Relaxed structures from a DFT study of N on O's site next to Si on La's site in La2O3 (P-3m1); on the O site with 6 La at a mean 2.73 Å

They can include metastable forms, forms that only their symmetry keeps from distorting, and reference structures, such as a clean host or a free molecule. Many lattices were held, and may come from another functional. Learned potentials proposed many of the starting structures, and made any amorphous part.

A supercell with the defect (47 La, 1 N, 71 O and 1 Si atoms, charge +1, net moment 1 μB), relaxed in HSE06:
120
Lattice="0 13.6321 0 11.8057 -6.816 0 0 -6.816 -12.254" pbc="T T T"
O 1.974 -2.992 -12.187
O 11.453 -0.182 -12.16
N 4.181 -6.949 -12.095
La 11.798 -11.378 -10.764
La 9.869 -7.947 -10.757
La 3.923 -4.557 -10.759
La 5.868 -1.123 -10.751
La 1.968 5.707 -10.777
La 5.909 -7.941 -10.741
La 7.845 -4.573 -10.733
La 11.759 -4.505 -10.749
La 1.967 -1.119 -10.737
La 9.812 -1.142 -10.724
La 7.891 2.244 -10.738
La 3.972 2.315 -10.749
O 7.908 -9.111 -10.147
O 11.772 -9.108 -10.059
O 1.946 -5.659 -10.116
O 9.824 -5.686 -10.12
O 7.784 -2.32 -10.118
O 5.917 1.146 -10.117
O 1.966 1.243 -10.147
O 5.908 -5.644 -10.014
O 3.965 -2.269 -10.048
O 9.825 1.165 -10.024
O 0.002 4.526 -10.05
O 3.919 4.532 -10.043
O 11.803 -11.38 -8.275
O 9.822 -7.95 -8.333
O 5.935 -7.949 -8.262
O 3.916 -4.561 -8.268
O 7.874 -4.542 -8.279
O 11.782 -4.55 -8.306
O 1.962 -1.107 -8.259
O 5.912 -1.117 -8.318
O 3.956 2.271 -8.302
O 7.874 2.29 -8.286
O 1.964 5.71 -8.313
O 9.797 -1.143 -8.245
La 11.783 -9.102 -7.678
La 9.821 -5.696 -7.661
La 3.954 -2.277 -7.677
La 7.834 -2.281 -7.65
La 5.922 1.133 -7.663
La 1.967 1.176 -7.731
La 7.888 4.55 -7.654
La 0.004 4.564 -7.673
La 3.927 4.571 -7.674
La 5.897 -5.669 -7.63
La 9.835 1.135 -7.627
La 1.954 7.949 -7.65
O 1.968 3.396 -6.167
O 7.964 -6.797 -6.083
O 11.773 -6.805 -6.122
O 9.892 -3.469 -6.077
O 5.874 -3.362 -6.127
O 1.946 -3.349 -6.101
O 3.966 0.018 -6.126
O 7.796 0.037 -6.084
O 5.857 3.373 -6.092
O 9.872 3.457 -6.096
O 0.014 6.752 -6.087
O 3.921 6.761 -6.075
La 11.768 -4.532 -4.766
La 1.969 -1.182 -4.803
La 3.983 2.287 -4.778
La 9.843 -7.942 -4.61
La 7.913 -4.567 -4.57
La 3.94 -4.528 -4.59
La 9.876 -1.154 -4.573
La 5.903 -1.123 -4.622
La 7.857 2.259 -4.585
La 1.968 5.683 -4.614
La 5.87 5.661 -4.572
La 0.002 9.13 -4.569
O 1.979 1.126 -4.098
O 7.893 -2.283 -3.969
O 9.849 1.132 -3.95
O 7.85 4.538 -3.962
O 1.964 7.978 -3.966
O 5.91 7.95 -3.957
O 9.929 -5.633 -3.878
O 0.097 -2.212 -3.895
O 3.851 -2.234 -3.933
O 5.834 1.193 -3.907
O 0.009 4.445 -3.899
O 3.928 4.44 -3.901
Si 1.98 1.13 -2.417
O 5.935 -1.155 -2.246
O 7.867 2.263 -2.162
O 1.968 5.728 -2.237
O 5.872 5.663 -2.151
O 9.805 5.657 -2.228
O 3.938 9.104 -2.172
O 7.897 -4.559 -2.146
O 9.868 -1.156 -2.146
O 1.988 -0.482 -2.074
O 0.58 1.943 -2.097
O 3.384 1.93 -2.085
O 0.001 9.129 -2.146
La 9.917 -5.737 -1.473
La 7.874 -2.277 -1.55
La 3.946 -2.224 -1.518
La 5.878 1.105 -1.507
La 9.85 1.136 -1.521
La 0.095 4.501 -1.481
La 3.847 4.498 -1.48
La 7.863 4.541 -1.54
La 5.906 7.946 -1.524
La 1.967 7.966 -1.536
La 0 11.464 -1.479
O 10.042 -3.539 -0.106
O 5.712 3.288 -0.126
O 1.975 10.467 -0.14
O 5.844 -3.375 -0.037
O 7.805 0.027 -0.032
O 9.87 3.437 -0.009
O 0.003 6.77 -0.021
O 3.927 6.779 -0.019
O 7.915 6.831 -0.015
